| Crystal | Symmetry | Case | Functional | Remark | Result |
|---|---|---|---|---|---|
| Ir₂Ba₂BGe₂ | C2/m | B_Ir⁰, calculated in a cell of 28 atoms | DFT-HSE06 | - | density of states within about 0.4 eV of the Fermi energy 0.237 states/eV per atom |
| Ni₂CuGeO₆ | R3 | V_Ni⁰ (site 1 of 2), calculated in a cell of 40 atoms | DFT-HSE06 | - | density of states within about 0.4 eV of the Fermi energy 0.045 states/eV per atom; largest local magnetic moment (spin contribution) 1.653 μ_B |
| InAg₂AuCa₄ | R3̄m | - | SG4 | - | density of states within about 0.4 eV of the Fermi energy 0.600 states/eV per atom |
| Hf5Ta2C7 | P-1 | neutral B interstitial, 28-atom cell | DFT-PBEsol | doubtful: it relaxed to a cell whose proportions differ from the given one's by over 8% | density of states within about 0.4 eV of the Fermi energy 0.232 states/eV per atom |
| Mg₃CaBa₂ | P4/mmm | Zr_Ca, 25% Zr doping | optB88-vdW | - | density of states within about 0.4 eV of the Fermi energy 0.890 states/eV per atom |
| Cd₂Cu₉Ca | P4/mbm | - | DFT-HSE06 | - | density of states within about 0.4 eV of the Fermi energy 0.276 states/eV per atom |
| Sc2NbPt9 | P4/mmm | - | DFT-r2SCAN | - | density of states within about 0.4 eV of the Fermi energy 0.384 states/eV per atom |
| MgYRh | Pnma | Ag substituting for Mg, 1 in 8 | mBEEF | - | density of states within about 0.4 eV of the Fermi energy 0.469 states/eV per atom |
| VZnScO₄ | Imma | F_O (next to 2 Sc, 1 V and 1 Zn), sublattice concentration 1/16 | r²SCAN+D3(BJ)-ATM | doubtful: the cells may differ in a second way, such as a distortion that only some of them made, so their differences needn't come from the stated change | density of states within about 0.4 eV of the Fermi energy 0.190 states/eV per atom |
| Mg₃Ba₂Si₄ | P1̄ | - | DFT-PBEsol | - | density of states within about 0.4 eV of the Fermi energy 0.301 states/eV per atom |
| AlZr₃N₂ | P6₃/mmc | - | OFR2 | - | density of states within about 0.4 eV of the Fermi energy 0.440 states/eV per atom |
| RhIr₂RuLa₆ | R3 | Hf_La (site 2 of 2), sublattice concentration 1/18 | BEEF-vdW | - | density of states within about 0.4 eV of the Fermi energy 0.613 states/eV per atom |
| SnZrCa₂P₄ | P2/m | - | GAM | - | density of states within about 0.4 eV of the Fermi energy 0.245 states/eV per atom |
| Ti₃Te₂ | I4/mmm | - | rVV10 | - | density of states within about 0.4 eV of the Fermi energy 0.920 states/eV per atom |
| Au₄GeBi₂ | P2₁/m | Au_Bi⁰ (next to 6 Au and 1 Ge), calculated in a cell of 28 atoms | DFT-HSE06 | - | density of states within about 0.4 eV of the Fermi energy 0.338 states/eV per atom |
| RhCr₂N | P6̄m2 | V_Rh⁰, calculated in a cell of 36 atoms | r²SCAN+rVV10 | - | density of states within about 0.4 eV of the Fermi energy 0.915 states/eV per atom |